r²SCAN+rVV10 predicts that the reaction Si-CH3 + CH3OH → Si-OCH3 + CH4 of one molecule with one Si-CH3 bond in OSG (SiCOH) with two methyl groups per three Si atoms (modeled as Si<sub>27</sub>C<sub>18</sub>O<sub>45</sub>H<sub>54</sub>) (TS at a single typical site (before reaction: bond length 1.85 Å, Si under attack with 3 O and 1 C neighbors, departing C with 3 H and 1 Si at 111°, 111° and 111° to the bond)) (remark: the glass is a bond-switching model) has a Bader charge of the attacked Si of 3.18 e, a Bader charge of the leaving C of -0.59 e, a Bader charge of the molecule's O of -1.32 e and a Bader charge of the transferred H of 0.57 e.
r²SCAN+rVV10 gives the reaction Si-C + NH3 → Si-NH2 + H-C of one molecule with one Si-C bond in hydrogenated amorphous SiCN with 39 atomic percent hydrogen (simulated as Si<sub>36</sub>N<sub>22</sub>C<sub>28</sub>H<sub>54</sub>) (at one 1.96 Å bond picked for a low transition state, with the attacked Si bonded to 1 N and 3 C, and the leaving C to 1 H and 3 Si at angles of 102°, 111° and 121° to the bond, before the molecule comes) (remark: the glass is a bond-switching model) a Bader charge of the attacked Si of 2.80 e and a Bader charge of the leaving C of -2.02 e.
r²SCAN+rVV10 gives the reaction Si-Si + H2O → Si-OH + H-Si of one molecule with one Si-Si bond in amorphous SiC:H with a hydrogen content of 42 at.% (simulation cell Si<sub>40</sub>C<sub>44</sub>H<sub>60</sub>) (at one 2.49 Å bond picked for a low product, with the attacked Si bonded to 1 H, 2 C and 1 Si, and the leaving Si to 3 C and 1 Si at angles of 98°, 107° and 135° to the bond, at the transition state) (remark: the glass is a bond-switching model) a Bader charge of the attacked Si of 2.35 e, a Bader charge of the leaving Si of 1.65 e, a Bader charge of the molecule's O of -1.31 e and a Bader charge of the transferred H of 0.63 e.
r²SCAN+rVV10 predicts that the reaction Si-O + H2S → Si-SH + H-O of one molecule with one Si-O bond in glassy SiO<sub>2</sub> (final state, one representative site with initial d(Si–O) = 1.62 Å and ∠Si–O–Si = 128°, attacked Si neighbors 4 O, leaving O neighbors 2 Si) (remark: a learned potential made the glass) has a Bader charge of the attacked Si of 3.13 e, a Bader charge of the leaving O of -1.47 e, a Bader charge of the molecule's S of -0.68 e and a Bader charge of the transferred H of 0.66 e.
r²SCAN+rVV10 predicts that the reaction Si-O + H2 → Si-H + H-O of one molecule with one Si-O bond in OSG (SiCOH) with a Si-CH<sub>2</sub>-Si to Si-O-Si ratio of 1:3 (Si<sub>32</sub>C<sub>16</sub>O<sub>48</sub>H<sub>32</sub> cell) (at one 1.62 Å bond picked for a low product, with the attacked Si bonded to 4 O, and the leaving O to 2 Si at an angle of 162° to the bond, in the product) (remark: the glass is a bond-switching model) has a Bader charge of the attacked Si of 3.13 e, a Bader charge of the leaving O of -1.49 e, a Bader charge of the molecule's attacking H of -0.65 e and a Bader charge of the transferred H of 0.67 e.